{"compound": "Ga4AlP3As2", "space_group": "R3m", "system": "(11-20) surface plane, 5.9 Å thick film", "method": "TM", "remark": "doubtful: it includes the strain energy of another functional's geometry", "γ_surf [J/m^2]": 0.88}
{"compound": "Hf3Sc3Ru4Ga2", "space_group": "I4/mmm", "method": "r2SCAN+SOC", "E_f [eV/atom]": -0.74}
{"compound": "scandium aluminate (ScAlO3)", "space_group": "P21/m", "system": "(010) surface plane, 11.3 Å thick film", "method": "r2SCAN meta-GGA", "EA [eV]": 1.44}
{"compound": "NbAu3", "space_group": "P4/mmm", "method": "r2SCAN-L", "average DOS within approximately ±0.4 eV of the Fermi level [states/eV per atom]": 0.546}
{"compound": "Cr2PdTe6", "system": "neutral Te vacancy in a sheet, 36-atom supercell, referenced to the pure elements", "method": "PET-OMat-S (machine-learned potential)", "formation energy [eV]": 1.22}
{"compound": "MoReS4", "space_group": "Pm", "method": "PET-OMat-S+D3(BJ) (machine-learned potential)", "wavenumber of the lowest-lying optical phonon at the Brillouin zone centre (negative if imaginary) [cm-1]": 76.37}
{"compound": "TaCo8", "space_group": "I4/mmm", "system": "neutral Co vacancy (next to 11 Co and 1 Ta), Ta-rich limit, 27-atom supercell", "method": "r2SCAN+rVV10", "remark": "doubtful: it includes the strain energy of another functional's geometry", "formation energy [eV]": 1.80}
{"compound": "Ni4CuSe8", "space_group": "F-43m", "system": "(001) surface plane, 14.8 Å thick film", "method": "HSE12", "average DOS within approximately ±0.2 eV of the Fermi level [states/eV per atom]": 0.177}
{"compound": "tetragonal triuranium silicide", "system": "(101) surface plane, 4.8 Å thick film", "method": "MS-B86bl", "remark": "doubtful: it includes the strain energy of another functional's geometry", "γ_surf [J/m^2]": 1.76}
{"compound": "famatinite Cu3SbS4", "space_group": "I-42m", "system": "Fe substituting for Cu (site 1 of 2), 1 in 12", "method": "GGA-PBEsol", "average DOS within approximately ±0.4 eV of the Fermi level [states/eV per atom]": 0.388, "spin polarization near EF [%]": 0.24, "net spin magnetic moment per cell [μ_B]": 2.564, "largest local magnetic moment (spin contribution) [μ_B]": 2.189}
{"compound": "Ba2OsInO6", "space_group": "Fm-3m", "system": "Ba-site Na, 1/6 substitution", "method": "r2SCAN meta-GGA", "remark": "not the ground state", "a-axis length [Å]": 8.194, "mean distance between the dopant and its 12 nearest neighbours [Å]": 2.913, "change in cell volume per atom [%]": -1.558}
{"compound": "Hg3Te2S", "space_group": "C2", "method": "PET-OMAD-S+D3(BJ) (machine-learned potential)", "V/N [Å³ per atom]": 25.6}
{"compound": "Ni5InTe", "space_group": "P4/mmm", "system": "Se substituting for Te, 1 in 4", "method": "HSE06 hybrid DFT", "average DOS within approximately ±0.4 eV of the Fermi level [states/eV per atom]": 0.381}
{"compound": "SrH2S2", "space_group": "P-3m1", "system": "neutral Sr vacancy, 45-atom cell", "method": "rVV10", "remark": "doubtful: the moment doesn't fit the electron count, so bands are partly filled on this k-mesh", "net spin magnetic moment per cell [μ_B]": 1.89, "largest local magnetic moment (spin contribution) [μ_B]": 0.053}
{"compound": "Lu6IrO12", "space_group": "R-3", "method": "HSE06 hybrid DFT", "calculated band gap Eg [eV]": 2.03}
{"compound": "MgPt5P", "space_group": "P4/mmm", "system": "Mg-site Ag, 1/4 substitution", "method": "r2SCAN meta-GGA", "a-axis length [Å]": 3.910, "c-axis length [Å]": 7.003, "mean distance between the dopant and its 12 nearest neighbours [Å]": 2.829, "change in cell volume per atom [%]": 0.646}
{"compound": "V2S", "space_group": "P4/nmm", "system": "nanosheet, 2L", "method": "rVV10", "workfunction [eV]": 4.51}
{"compound": "RbLiZnO2", "space_group": "C2/m", "system": "(100) surface plane, 14.3 Å thick film", "method": "HSE06 hybrid DFT", "EA [eV]": 0.91}
{"compound": "CsCl-type cobalt monosilicide", "system": "Co-site Mg, 1/16 substitution", "method": "PBEsol+DMFT", "max. long-lived d moment (PM state) [μ_B]": 0.264, "largest instantaneous d-shell moment m_inst [μ_B]": 1.319}
{"compound": "Ti2CSb", "space_group": "R-3m", "method": "r2SCAN+SOC", "average DOS within approximately ±0.4 eV of the Fermi level [states/eV per atom]": 0.785}
{"compound": "Fe5Sb4", "space_group": "I4/m", "system": "(110) surface, 6.5 Å film", "method": "GGA-PBEsol", "magnetic moment [Bohr magnetons per atom]": 1.05}
{"compound": "Y6GaSb2", "space_group": "P-62m", "system": "(10-10) surface plane, 7.1 Å thick film", "method": "r2SCAN meta-GGA", "average nearest-neighbor distance ⟨dNN⟩ [Å]": 3.036, "height difference between the highest and lowest nuclei in the film [Å]": 5.241, "minimum distance between any two atoms [Å]": 2.964}
{"compound": "Cr3Au5", "space_group": "Cmmm", "system": "Cr-site Ti (next to 8 Au and 4 Cr), 1/12 substitution", "method": "r2SCAN meta-GGA", "remark": "not the ground state; doubtful", "a-axis length [Å]": 7.537, "unit cell dimension b [Å]": 8.473, "c-axis length [Å]": 4.265, "mean distance between the dopant and its 12 nearest neighbours [Å]": 2.873, "change in cell volume per atom [%]": -0.233}
{"compound": "Sc2Ni3Zn", "space_group": "P63/mmc", "method": "r2SCAN meta-GGA", "V/N [Å³ per atom]": 14.1}